First-principles data

With LDA, we obtain for HfZrC (Pmn21) an elastic Debye temperature of 398.5 K. With HSEsol, we obtain for a film, in (0001) orientation, of AgCu3O2 (slab thickness of about 12 Å, indexed in the ordered cell, O atoms nearest the surface replaced with Se) an ionization energy of 6.03 eV. Calculations on the (110) surface of zinc-blende GaP (F-43m) (5.8 Å film) with PBE0@PBE yield a calculated band gap of 1.79 eV. When GaP (F-43m) is measured, the band gap is 2.24 eV (p-type). Calculations on the niobium monoarsenide (100) surface (I4_1md) (d_slab = 3.4 Å) with LDA (remark: doubtful: it includes the strain energy of another functional's geometry) yield a surface energy of 2.09 J/m². With PET-OMAD-S (machine-learned potential), we obtain for InGa2Al2P2As3 (Pm) a shear modulus (Hill average) of 35.77 GPa, a Young's modulus (Hill average) of 91.31 GPa, a highest zone-centre vibration of the computed cell of 431.0 cm⁻¹ and an energy of mixing from Ga3Al2P2As3 and In3Al2P2As3 in the Cm structure of 1.820 meV/atom. With LDA, we obtain for a neutral missing antimony atom (v_Sb) (next to 1 Al, 1 Ga and 2 In) in InGaAlSb3 (Cm) (36-atom simulation cell) (remark: doubtful) a net spin moment of the cell of 0.060 μB and a largest spin moment on one atom of 0.009 μB. Calculations on the E-phase TiNiSi (001) surface (d_slab = 3.5 Å) with PBE yield a mean distance to the nearest neighbour of 2.341 Å, a distance between the film's outermost nuclei of 2.114 Å and a shortest distance between two atoms of 2.226 Å. With r²SCAN, we obtain for wolframite indium orthotantalate a bulk modulus of 190 GPa. Measurements on it find a bulk modulus of 179 GPa (wolframite). Calculations on B substituting for Si (site 2 of 2) in GeSi3O8 (Cmmm) (1 in 6) with r²SCAN yield a substitution energy of 6.20 eV. With r²SCAN, we obtain for tungsten(IV) oxide (P2_1/c) a calculated band gap of 0.00 eV. With SCAN, we obtain for beta-gallium(III) nitride a calculated widest gap near the Fermi level of 2.012 eV and a calculated gap between filled and empty levels of 2.012 eV. Experiment gives it a band gap of 3.3 eV (cubic). With PW91, we obtain for the Al2GaP2As (11-20) surface (P3m1) (d_slab = 5.9 Å) a calculated smallest direct gap of 0.473 eV.